Computed values

Formula & Symmetry & Case & Theory & Remark & Result \\
\hline
titanium monosilicide & Pnma & Ti self-interstitial (Ti$_{\mathrm{i}}$), two Ti atoms sharing one Ti site (split interstitial), lowest in energy of those found & DFT-r2SCAN & - & defect relaxation volume (96-site supercell) 22.0 Å^3; QTAIM charge of the Ti interstitial atom 0.53 e \\
Al & Fm-3m & Si on Al's site at the intrinsic stacking fault on (111) & r²SCAN (VASP) & - & relaxation volume far from the fault -2.3 Å^3 \\
quartz (silica) & P3$_{2}$21 & H-O pair (H$_{\mathrm{i}}$–O$_{\mathrm{i}}$), lowest-energy configuration for each charge state & HSEsol & not checked against measurements & ΔV$_{rel}$ (q = -1, E$_{F}$ = E$_{V}$) 22.5 Å^3; relaxation volume in charge state -1 with the Fermi level at the conduction band minimum 5.9 Å^3; biaxial strain coefficient of the formation energy ((001) plane, tensile strain positive) in charge state -1, Fermi energy at the valence-band maximum -75 meV/%; dE_f/dε for uniaxial stress ∥ [100] (ε > 0 in tension, q = -1, E$_{F}$ = E$_{VBM}$, min. over orientations) -47 meV/%; upper limit over orientations of the formation energy vs. tensile strain slope, uniaxial stress along [100], charge -1, Fermi energy at the valence band edge -6 meV/% \\
lithium aluminide & Fd-3m & Li antisite on the Al site (Li$_{\mathrm{Al}}$) & DFT-r2SCAN & - & defect relaxation volume (256-site supercell) -2.0 Å^3; shortest defect–Li distance 2.63 angstrom; Bader charge on the Li point-defect atom 0.81 e \\
α-titanium & - & substitutional Al impurity (Al$_{\mathrm{Ti}}$) & RPBE & the same calculation in PBEsol missed its lab check & V$_{rel}$ -2.5 Å^3; dE_f/dε for biaxial strain in the (001) plane, tension positive 31 meV/%; ∂E$_{form}$/∂ε for [100] uniaxial loading with free lateral relaxation, tensile strain positive 10 meV/% \\
diamond (carbon) & - & Ag at an interstitial site (Ag$_{\mathrm{i}}$), most stable configuration on the diffusion path & DFT-HSE06 & a rival form or path lies close; the same calculation in r2SCAN missed its lab check & relaxation volume of the defect with charge 0 23.0 Å^3 \\
rhombohedral LaAlO3 & R-3c & vacancy of O, in its lowest form at each charge & DFT-r2SCAN & rough, as the host's stress is far from linear; not checked against measurements & relaxation volume of the defect with charge 0 -1.3 Å^3; biaxial strain coefficient of the formation energy, (001) plane, tensile strain positive, charge state q = 0 39 meV/%; strain derivative of the defect formation energy for uniaxial stress along [100] (tensile strain positive), charge state 0, minimum over defect orientations -33 meV/%; dE_f/dε for uniaxial stress ∥ [100] (ε > 0 in tension, q = 0, max. over orientations) 30 meV/% \\
monoclinic hafnium oxide & - & F-Si pair (F$_{\mathrm{O}}$–Si$_{\mathrm{Hf}}$), lowest-energy configuration for each charge state & DD-r²SCAN & not checked against measurements & ΔV$_{rel}$ (q = -1, E$_{F}$ = E$_{V}$) 10.3 Å^3; relaxation volume in charge state -1 with the Fermi level at the conduction band minimum 9.0 Å^3; biaxial strain coefficient of the formation energy ((001) plane, tensile strain positive) in charge state -1, Fermi energy at the valence-band maximum -105 meV/%; rate of change of formation energy with axial tensile strain, stress applied along [100] only, charge -1, electron chemical potential at the valence band maximum -126 meV/% \\
Ru$_{2}$Si & Pnma & Si antisite on the Ru site (Si$_{\mathrm{Ru}}$), Wyckoff multiplicity 4, site symmetry .m., lowest-energy configuration found & DFT-r2SCAN & - & defect relaxation volume (96-site supercell) -0.3 Å^3; Bader net charge of the silicon atom in the antisite defect 0.48 e \\
magnesium oxide & Fm-3m & B-B pair (B$_{\mathrm{Mg}}$–B$_{\mathrm{Mg}}$), lowest-energy configuration for each charge state & DFT-r2SCAN & not checked against measurements & ΔV$_{rel}$ (q = +2, E$_{F}$ = E$_{V}$) 6.4 Å^3; relaxation volume in charge state +2 with the Fermi level at the conduction band minimum 26.0 Å^3; lowest (most negative or least positive) strain derivative of the formation energy among defect orientations, (001) biaxial tension, charge state +2, Fermi level at the valence band maximum -104 meV/%; biaxial strain coefficient of the defect formation energy ((001) plane, tensile positive), highest value over all orientations, charge state +2, Fermi energy at the valence-band edge -75 meV/%; dE_f/dε for uniaxial stress ∥ [110] (ε > 0 in tension, q = +2, E$_{F}$ = E$_{VBM}$, min. over orientations) -95 meV/%; upper limit over orientations of the formation energy vs. tensile strain slope, uniaxial stress along [110], charge +2, Fermi energy at the valence band edge 21 meV/% \\
rock-salt titanium carbide & Fm-3m & Sc incorporated on the Ti sublattice (Sc$_{\mathrm{Ti}}$) & DFT-PBEsol & not checked against measurements & V$_{rel}$ 4.0 Å^3; dE_f/dε for biaxial strain in the (001) plane, tension positive -103 meV/%; ∂E$_{form}$/∂ε for [100] uniaxial loading with free lateral relaxation, tensile strain positive -42 meV/% \\
c-silicon & - & substitutional S impurity (S$_{\mathrm{Si}}$), lowest-energy configuration for each charge state & DFT-r2SCAN & - & relaxation volume of the defect with charge 0 -1.1 Å^3; biaxial strain coefficient of the formation energy, (001) plane, tensile strain positive, charge state q = 0 9 meV/%; strain derivative of the defect formation energy under uniaxial tension along [110], charge state 0 4 meV/% \\
A-lanthanum oxide & - & Ni incorporated on the La sublattice (Ni$_{\mathrm{La}}$), lowest-energy configuration for each charge state & DD-r²SCAN & not checked against measurements & relaxation volume of the defect with charge 0 -3.9 Å^3 \\
niobium & Im-3m & substitutional Mg impurity (Mg$_{\mathrm{Nb}}$) & DFT-r2SCAN & - & defect relaxation volume (216-site supercell) 1.7 Å^3; shortest defect–Nb distance 2.93 angstrom; Bader charge on the Mg point-defect atom 1.50 e \\
3C-gallium phosphide & - & W incorporated on the Ga sublattice (W$_{\mathrm{Ga}}$), lowest-energy configuration for each charge state & DFT-r2SCAN & not checked against measurements & ΔV$_{rel}$ (q = -1, E$_{F}$ = E$_{V}$) 1.2 Å^3; relaxation volume in charge state -1 with the Fermi level at the conduction band minimum 4.3 Å^3; biaxial strain coefficient of the formation energy ((001) plane, tensile strain positive) in charge state -1, Fermi energy at the valence-band maximum -8 meV/%; rate of change of formation energy with axial tensile strain, stress applied along [110] only, charge -1, electron chemical potential at the valence band maximum -4 meV/% \\
Si2N2O & Cmc21 & interstitial F, in the lowest form on its migration path & DFT-PBEsol & not checked against measurements & ΔV$_{rel}$ (q = -1, E$_{F}$ = E$_{V}$) 7.8 Å^3; relaxation volume in charge state -1 with the Fermi level at the conduction band minimum -2.6 Å^3 \\
4H-silicon carbide & P6$_{3}$mc & Ca incorporated on the Si sublattice (Ca$_{\mathrm{Si}}$), lowest-energy configuration for each charge state & DFT-r2SCAN & not checked against measurements & ΔV$_{rel}$ (q = -1, E$_{F}$ = E$_{V}$) 14.0 Å^3; relaxation volume in charge state -1 with the Fermi level at the conduction band minimum 13.6 Å^3; biaxial strain coefficient of the formation energy ((001) plane, tensile strain positive) in charge state -1, Fermi energy at the valence-band maximum -373 meV/%; dE_f/dε for uniaxial stress ∥ [100] (ε > 0 in tension, q = -1, E$_{F}$ = E$_{VBM}$, min. over orientations) -151 meV/%; upper limit over orientations of the formation energy vs. tensile strain slope, uniaxial stress along [100], charge -1, Fermi energy at the valence band edge -148 meV/% \\
theta-tantalum nitride & P-6m2 & B incorporated on the N sublattice (B$_{\mathrm{N}}$) & RPBE & not checked against measurements & V$_{rel}$ 3.8 Å^3; dE_f/dε for biaxial strain in the (001) plane, tension positive -151 meV/%; ∂E$_{form}$/∂ε for [100] uniaxial loading with free lateral relaxation, tensile strain positive -54 meV/% \\
Cu & Fm-3m & Li on Cu's site & DFT-PBEsol & this method missed its lab check & V$_{rel}$ 0.3 Å^3; dE_f/dε for biaxial strain in the (111) plane, tension positive -4 meV/%; ∂E$_{form}$/∂ε for [100] uniaxial loading with free lateral relaxation, tensile strain positive -1 meV/% \\
cubic zirconium nitride & - & Re incorporated on the Zr sublattice (Re$_{\mathrm{Zr}}$) & DFT-PBEsol & not checked against measurements & V$_{rel}$ -4.7 Å^3; dE_f/dε for biaxial strain in the (001) plane, tension positive 128 meV/%; ∂E$_{form}$/∂ε for [100] uniaxial loading with free lateral relaxation, tensile strain positive 54 meV/% \\
ordered Hf$_{0.5}$Zr$_{0.5}$O$_{2}$ & Pc & Si-O pair (Si$_{\mathrm{Hf}}$–O$_{\mathrm{i}}$), alloy with ordered site occupancies, energetically preferred defect structure taken separately for each charge & DD-r²SCAN & not checked against measurements & relaxation volume of the defect with charge 0 3.7 Å^3; biaxial strain coefficient of the formation energy, (001) plane, tensile strain positive, charge state q = 0 -197 meV/%; strain derivative of the defect formation energy under uniaxial tension along [100], charge state 0 -39 meV/% \\
bixbyite indium oxide & Ia-3 & Se incorporated on the O sublattice (Se$_{\mathrm{O}}$), lowest-energy configuration for each charge state & DD-r²SCAN & not checked against measurements & ΔV$_{rel}$ (q = +2, E$_{F}$ = E$_{V}$) 17.7 Å^3; relaxation volume in charge state +2 with the Fermi level at the conduction band minimum 29.1 Å^3; lowest (most negative or least positive) strain derivative of the formation energy among defect orientations, (001) biaxial tension, charge state +2, Fermi level at the valence band maximum -291 meV/%; biaxial strain coefficient of the defect formation energy ((001) plane, tensile positive), highest value over all orientations, charge state +2, Fermi energy at the valence-band edge -48 meV/%; dE_f/dε for uniaxial stress ∥ [110] (ε > 0 in tension, q = +2, E$_{F}$ = E$_{VBM}$, min. over orientations) -125 meV/%; upper limit over orientations of the formation energy vs. tensile strain slope, uniaxial stress along [110], charge +2, Fermi energy at the valence band edge 13 meV/% \\
beta-silicon nitride & - & P-vacancy pair (P$_{\mathrm{Si}}$–Va$_{\mathrm{Si}}$), lowest-energy configuration for each charge state & DFT-HSE06 & not checked against measurements & ΔV$_{rel}$ (q = -3, E$_{F}$ = E$_{V}$) 3.3 Å^3; relaxation volume in charge state -3 with the Fermi level at the conduction band minimum -3.4 Å^3; biaxial strain coefficient of the formation energy ((001) plane, tensile strain positive) in charge state -3, Fermi energy at the valence-band maximum -74 meV/%; dE_f/dε for uniaxial stress ∥ [100] (ε > 0 in tension, q = -3, E$_{F}$ = E$_{VBM}$, min. over orientations) -134 meV/%; upper limit over orientations of the formation energy vs. tensile strain slope, uniaxial stress along [100], charge -3, Fermi energy at the valence band edge 100 meV/% \\
wurtzite GaN & P63mc & interstitial Ru, in its lowest form at each charge & DFT-r2SCAN & not checked against measurements & ΔV$_{rel}$ (q = +2, E$_{F}$ = E$_{V}$) 14.3 Å^3; relaxation volume in charge state +2 with the Fermi level at the conduction band minimum 25.8 Å^3; biaxial strain coefficient of the formation energy ((001) plane, tensile strain positive) in charge state +2, Fermi energy at the valence-band maximum -401 meV/%; rate of change of formation energy with axial tensile strain, stress applied along [100] only, charge +2, electron chemical potential at the valence band maximum -135 meV/% \\
InGaZnO4 & P2/m & interstitial Co, with its cations ordered, in the lowest form on its migration path & DFT-r2SCAN & a rival form or path lies close; not checked against measurements & ΔV$_{rel}$ (q = +2, E$_{F}$ = E$_{V}$) 20.3 Å^3; relaxation volume in charge state +2 with the Fermi level at the conduction band minimum 26.6 Å^3 \\
m-zirconia & - & Si incorporated on the Zr sublattice (Si$_{\mathrm{Zr}}$), lowest-energy configuration for each charge state & DFT-HSE06 & not checked against measurements & ΔV$_{rel}$ (q = +1, E$_{F}$ = E$_{V}$) 5.8 Å^3; relaxation volume in charge state +1 with the Fermi level at the conduction band minimum 5.2 Å^3 \\
diamond-cubic germanium & Fd-3m & Ge self-interstitial (Ge$_{\mathrm{i}}$), lowest-energy configuration for each charge state & DFT-HSE06 & - & ΔV$_{rel}$ (q = +2, E$_{F}$ = E$_{V}$) 24.6 Å^3; relaxation volume in charge state +2 with the Fermi level at the conduction band minimum 40.8 Å^3; biaxial strain coefficient of the formation energy ((001) plane, tensile strain positive) in charge state +2, Fermi energy at the valence-band maximum -145 meV/%; rate of change of formation energy with axial tensile strain, stress applied along [110] only, charge +2, electron chemical potential at the valence band maximum -71 meV/% \\
ScAl & Pm-3m & Sc self-interstitial (Sc$_{\mathrm{i}}$), after kicking one aluminum atom out of its site & DFT-r2SCAN & may depend on the cell's size; it's magnetic in only some functionals & defect relaxation volume (216-site supercell) 42.8 Å^3; shortest defect–Al distance 2.87 angstrom; on-site magnetic moment of the Sc point defect, component along the net moment of the supercell 0.54 μ_B \\
silver & Fm-3m & Ag-site Zn at the (111) ISF & r²SCAN (VASP) & - & relaxation volume far from the fault -3.0 Å^3 \\
hafnium nitride & Fm-3m & diffusion of interstitial O, highest saddle point for 3D diffusion, O coordinated by 4 Hf and 2 N, host N displaced from lattice sites & DFT-r2SCAN & rough, from a coarse k-mesh & V$_{rel}$ 14.7 Å^3 \\
zinc-blende ZnS & F-43m & O-vacancy pair (O$_{\mathrm{S}}$–Va$_{\mathrm{S}}$), most stable configuration on the diffusion path & DFT-HSE06 & a rival form or path lies close; not checked against measurements & relaxation volume of the defect with charge 0 -36.9 Å^3 \\
cubic boron arsenide & F-43m & Si incorporated on the As sublattice (Si$_{\mathrm{As}}$), lowest-energy configuration for each charge state & DFT-r2SCAN & not checked against measurements & ΔV$_{rel}$ (q = -1, E$_{F}$ = E$_{V}$) -2.1 Å^3; relaxation volume in charge state -1 with the Fermi level at the conduction band minimum -1.0 Å^3; biaxial strain coefficient of the formation energy ((001) plane, tensile strain positive) in charge state -1, Fermi energy at the valence-band maximum 29 meV/%; rate of change of formation energy with axial tensile strain, stress applied along [110] only, charge -1, electron chemical potential at the valence band maximum 14 meV/% \\